r2SCAN ΔSCF on HSE06 geometries gives a Si atom (bonded to 3 Si at 2.35 to 2.36 Å; 0.0 Å from the defect's centre; 0.7 Å into the Si from the interface) at a Si dangling bond (backed by three Si, a centre of the Pb family) (charge -1; 0.7 Å into the Si from the interface) in a stack of SiO2 on Si(111) (remark: atoms' shifts narrowly missed their lab check; one small model of the interface; the frozen core made Si's shifts 12% too large in test molecules) a core-level Si 2p binding-energy shift (relative to the same atom without the defect) of -1.47 eV.